Calculated properties

RhPtSi in F4̄3m; r2SCAN; DOS at the Fermi level 0.31 per eV per atom
Ti₄GeC₂As in P6̄m2; r2SCAN; DOS at the Fermi level 0.35 per eV per atom